DFT results

Crystal; Symmetry; Functional; Remark; Result
orthorhombic Ni(NO₃)₃; Ima2; HSE06; -; computed bandgap Eg for a single spin orientation 4.85 eV
monoclinic VMoNi₄; C2/m; r2SCAN; -; "average atomic basin volume of vanadium from Bader analysis 9.4 Å^3; average atomic basin volume of molybdenum from Bader analysis 13.5 Å^3; average atomic basin volume of nickel from Bader analysis 11.6 Å^3"
tetragonal LaPtCuGa₂; P4/nmm; r2SCAN; -; "average Bader charge of La 1.57 e; average Bader charge of Pt -0.95 e; average Bader charge of Cu -0.64 e; average Bader charge of Ga 0.02 e"
monoclinic TlEuMnS₃; P2₁/m; r2SCAN; -; worst-axis resistivity scaling figure of merit ρ0 × λ 646 ×10⁻¹⁶ Ω m²
hexagonal Hf₂BiP; P6₃/mmc; r2SCAN; -; "average atomic basin volume of hafnium from Bader analysis 14.8 Å^3; average atomic basin volume of bismuth from Bader analysis 32.1 Å^3; average atomic basin volume of phosphorus from Bader analysis 23.4 Å^3"
monoclinic Li₂Co₃F₈; C2/m; r²SCAN+U; -; computed Eg (direct) 3.77 eV
monoclinic C₁₂H₁₂CuN₁₀O₂; P2₁/c; r²SCAN+rVV10; -; spontaneous magnetization 0.033 T
orthorhombic Sc₃Zr₂Cu₃; Immm; r2SCAN; metallic, and in good metals electrons carry most of the heat; "ratio of bulk modulus to shear modulus 2.33; longitudinal speed of sound 5.09 km/s; speed of sound (transverse waves) 2.66 km/s; average elastic wave velocity vm 2.97 km/s; Debye temperature 334 K; theoretical minimum κL 0.82 W/m·K"
monoclinic Sr₃In₄Ge₂; C2/m; r2SCAN; -; "unscreened intraband plasma energy 1.80 eV; minimum unscreened plasma energy over polarizations 1.15 eV; position of the lowest plasmon resonance 11.54 eV; αs (opaque sample) 47 %; luminous transmittance of a 10 nm thick film 15 %; bandwidth of hyperbolic dispersion 0.00 eV"
CsK2Sn2Br7; Imm2; r²SCAN+rVV10 shifted to the HSE06 gap; -; "real part of the refractive index for E ∥ a at 589 nm 2.66; b-axis refractive index at 589 nm 2.18; n (E ∥ c, λ = 589 nm) 2.05"
C8H5NiS5; P21; r²SCAN+rVV10; -; "electron effective mass along an axis tilted 16 degrees from [101] 5.9 m_e; me* along b 26 m_e; electron effective mass along an axis tilted 22 degrees from [10−1] 28 m_e"
triclinic Cs₂SiO₂(OH)₂; P-1; r2SCAN; -; electron effective mass 0.45 m_e
rhombohedral Mn₂Rh₄GaGe; R-3m; r2SCAN; -; magnetic moment per atom 1.1 Bohr magnetons per atom
triclinic Pt₂Zn₁₃; P-1; r2SCAN; -; electronic DOS at the Fermi energy 0.21 per eV per atom
hexagonal Sc₃Rh₂PtGa₃; P-62m; r2SCAN; -; "unscreened intraband plasma energy 3.67 eV; minimum unscreened plasma energy over polarizations 3.14 eV; position of the lowest plasmon resonance 12.34 eV; αs (opaque sample) 41 %; luminous transmittance of a 10 nm thick film 25 %; bandwidth of hyperbolic dispersion 0.00 eV"
hexagonal Nb₂Fe₃Zn; P6₃/mmc; r2SCAN; -; "ωp 2.71 eV; vF,rms 2.21 ×10⁵ m/s; bulk resistivity × electron mean free path 16.1 ×10⁻¹⁶ Ω m²; lowest Drude plasma frequency 2.30 eV; largest principal plasma frequency 2.90 eV; ρλ along the most favorable axis 14.4 ×10⁻¹⁶ Ω m²"